1. Bi2PbTe4, 2D sheet: hybrid DFT (HSE06) ionization energy 5.8 eV